| crystal | space group | system | functional | remark | ¹⁷⁷Hf Fermi contact hyperfine interaction [MHz] | ¹⁷⁷Hf anisotropic hyperfine parameter b (A∥ = a + 2b) [MHz] |
|---|---|---|---|---|---|---|
| monoclinic HfO2 | P21/c | F on O's site next to Zr on Hf's site, charge 0, spin 1/2, on the O site with 3 Hf at a mean 2.08 Å, about C1 symmetry, nucleus: Hf with 7 O at 2.04 to 2.25 Å, 5.79 Å from the atom with the most spin | PBEsol on HSE06 geometries | hardly checked against measurements for such a metal; the isotropic part lacks core polarization | 6.97 | -0.28 |